First-principles data

At the DFT-r2SCAN level, B at the Σ3 (111)[1-10] symmetric tilt grain boundary of bcc Mo (one solute atom per 0.69 nm²) (remark: not checked against measurements) shows an energy change on moving the solute from an interstitial site in bulk Mo to its most stable site on either fracture surface of -1.93 eV. At the DFT-r2SCAN level, N at the coincidence interface of Mo(110) with N-terminated wurtzite AlN(000-1) (one solute atom per 0.84 nm², matched at 6:5 surface cells, rotated by 19.5°, AlN strained by 1.4% and -0.6%) (remark: not checked against measurements; an idealized interface, with no sites tried inside the AlN) shows an E<sub>FS</sub>^seg, bulk Mo interstitial site to Mo fracture surface (negative if bound) of -2.48 eV. According to DFT-r2SCAN, C at the coincidence-site interface formed by Mo(110) and 3C-SiC(111) with Si termination (one solute atom per 0.84 nm², matched at 6:5 surface cells, rotated by 19.5°, SiC strained by 2.3% and 0.2%) (remark: not checked against measurements; an idealized interface, with no sites tried inside the SiC) has an E<sub>FS</sub>^seg, bulk Mo interstitial site to Mo fracture surface (negative if bound) of -1.79 eV. At the DFT-r2SCAN level, N segregant at the coincidence interface between Mo(110) and β-Si<sub>3</sub>N<sub>4</sub>(0001) (one solute atom per 1.05 nm², matched at 15:2 surface cells, rotated by 19.5°, Si3N4 strained by 3.6% and 1.5%) (remark: not checked against measurements; an idealized interface, with no sites tried inside the Si3N4; the fracture surfaces are metastable; includes a transfer of charge that parted faces wouldn't have) shows an E<sub>FS</sub>^seg, bulk Mo interstitial site to Si<sub>3</sub>N<sub>4</sub> fracture surface (negative if bound) of 0.53 eV.